Computed values

MgCd2Zn2S5 in No. 8 by PET-MAD-S 1.6 (machine-learned potential) (remark: without LO-TO splitting) => ω_max(Γ) 368 cm-1
YSc2Ni3 in No. 123 by PET-OMat-S (machine-learned potential) (remark: without LO-TO splitting) => ω_max(Γ) 247 cm-1
Pd3Cu in P63/mmc by LDA (remark: without LO-TO splitting) => ω_max(Γ) 260 cm-1
NbVCo2 in No. 123 by PBEsol (remark: without LO-TO splitting) => ω_max(Γ) 264 cm-1
MgZn5O6 in No. 12 by MACE-MPA-0 (machine-learned potential) (remark: without LO-TO splitting) => ω_max(Γ) 502 cm-1
Ru2Ni3Al5 in No. 65 by PBEsol (remark: without LO-TO splitting) => ω_max(Γ) 396 cm-1
LaYNiCu in No. 216 by PET-OMat-S (machine-learned potential) (remark: without LO-TO splitting) => ω_max(Γ) 131 cm-1
CaFAt in No. 129 by rVV10 (remark: without LO-TO splitting) => ω_max(Γ) 308 cm-1
LaBiO2Te in No. 107 by MACE-MPA-0 (machine-learned potential) (remark: without LO-TO splitting) => ω_max(Γ) 377 cm-1
Ba4Ag2N in No. 11 by PET-OMAD-S (machine-learned potential) (remark: without LO-TO splitting) => ω_max(Γ) 361 cm-1
MgCd2ZnS4 in No. 160 by SevenNet-l3i5+D3(BJ) (machine-learned potential) (remark: without LO-TO splitting) => ω_max(Γ) 375 cm-1
Hf3Zr2SSe9 in No. 8 by PET-OMat-S+D3(BJ) (machine-learned potential) (remark: without LO-TO splitting) => ω_max(Γ) 291 cm-1
Ti2NbCN2 in No. 139 by PET-MAD-S 1.6 (machine-learned potential) (remark: without LO-TO splitting) => ω_max(Γ) 589 cm-1
FeCo7 in No. 187 by PET-OMat-S (machine-learned potential) (remark: without LO-TO splitting) => ω_max(Γ) 269 cm-1
La4Cu2O in No. 139 by PBEsol (remark: without LO-TO splitting) => ω_max(Γ) 354 cm-1
TiCoAl4 in No. 38 by MACE-MPA-0 (machine-learned potential) (remark: without LO-TO splitting) => ω_max(Γ) 368 cm-1
Ir8Ni in No. 139 by LDA (remark: without LO-TO splitting) => ω_max(Γ) 204 cm-1
SrPtAl2 in R-3m by MACE-MPA-0 (machine-learned potential) (remark: without LO-TO splitting) => ω_max(Γ) 334 cm-1
SrAg5In in No. 119 by SevenNet-0 (machine-learned potential) (remark: without LO-TO splitting) => ω_max(Γ) 165 cm-1
Pd8Al2Sb in No. 12 by PBEsol (remark: without LO-TO splitting) => ω_max(Γ) 337 cm-1
Sc2TeS in No. 160 by PBEsol (remark: without LO-TO splitting) => ω_max(Γ) 348 cm-1
Rb3CrH6 in No. 225 by SevenNet-0 (machine-learned potential) (remark: without LO-TO splitting) => ω_max(Γ) 1576 cm-1
SrLaGe4 in No. 119 by PBEsol (remark: without LO-TO splitting) => ω_max(Γ) 255 cm-1
Ba2AuO2Br in No. 166 by PBEsol (remark: without LO-TO splitting) => ω_max(Γ) 588 cm-1
Zr5AlPb2 in No. 140 by EAM (force field) (remark: doubtful: it relaxed to a cell whose proportions differ from the given one's by over 8%; without LO-TO splitting) => ω_max(Γ) 304 cm-1
La2PtAs2 in No. 194 by PET-OMat-S (machine-learned potential) (remark: without LO-TO splitting) => ω_max(Γ) 190 cm-1
Nb4Ni in No. 69 by PBEsol (remark: without LO-TO splitting) => ω_max(Γ) 248 cm-1
Pt4Ag5 in No. 139 by PBEsol (remark: without LO-TO splitting) => ω_max(Γ) 177 cm-1
Sc6Si2C in No. 225 by PBEsol (remark: without LO-TO splitting) => ω_max(Γ) 577 cm-1
Sn2SiGe3 in I-4m2 by PET-OMat-S (machine-learned potential) (remark: without LO-TO splitting) => ω_max(Γ) 340 cm-1
CaTl2Br4 in No. 12 by PBEsol (remark: without LO-TO splitting) => ω_max(Γ) 199 cm-1
BaSrRu2O6 in No. 121 by MACE-MPA-0 (machine-learned potential) (remark: without LO-TO splitting) => ω_max(Γ) 567 cm-1